Computed values

transition-state theory on rev-vdW-DF2//r²SCAN+rVV10 (no better than guessing on published processes) run on amorphous WO3 surface (4.1 OH nm⁻²) representing the native oxide on W compared with the amorphous SiO2 surface (4.1 OH nm⁻²), initial uptake of dicarbonyl(methylcyclopentadienyl)(nitrosyl)molybdenum with no inhibitor, precursor partial pressure 10 Pa (remark: this method missed its lab check on sticking probabilities; first steps on ideal surfaces, not a film's selectivity; one patch of a glass that a learned potential made; the slab has a lower form; this approach missed its lab check on selectivity; uptake on oxidised W may be too low) finished: log₁₀ of the uptake selectivity ratio, oxidized W over SiO2, at 150 °C = 8.9, log₁₀ of the uptake selectivity ratio, oxidized W over SiO2, at 250 °C = 7.1, log₁₀ of the uptake selectivity ratio, oxidized W over SiO2, at 350 °C = 5.9